First-principles data

Task: estimate the TASK on r²SCAN+rVV10 geometries result for 2H-WS2 (P63/mmc) with a substitutional Fe_W density of 7.7×10²⁰ cm⁻³ (4.17% of the W sublattice) (bulk layered crystal, periodic array of neutral dopants, at the undoped r2SCAN+rVV10 lattice, site symmetry -6m2, no spin-orbit coupling) (remark: not checked against measurements; another form is close in energy, and other methods may prefer it; the valence band edge is ill-defined).
Answer: mean energy of the second-lowest minority-spin iron d level in the conduction band above the valence band maximum 2.16 eV, lower edge of the second-lowest minority-spin Fe d band in the conduction band relative to the VBM 2.08 eV, upper edge of the second-lowest spin-minority Fe d level lying in the CB, above E_VBM 2.20 eV, filling of the second-lowest minority-spin Fe d level in the conduction band 0.0 % and on-site Fe weight of the 2nd-lowest minority-spin Fe d state in the CB 45 %